We ran r²SCAN+U on the lutetium uranium fluoride LuUF$_6$ (Fm$\bar{3}$m, #225) and found that its formation energy is -4.08 eV/atom.